First-principles data

a-HfO₂ with a surface OH coverage of 6.7 per nm², full inhibitor layer of dichlorodimethylsilane (bound by SiMe2Cl2 + H* → SiC2H6Cl* + HCl), in-plane cell area 1.19 nm², areal density of 3.3 molecules/nm²; rev-vdW-DF2//r²SCAN+rVV10 (remark: r2SCAN+rVV10 missed its lab check on layers' densities and losses; one patch of a glass that a learned potential made); mean ΔE_rxn per molecule: -0.26 eV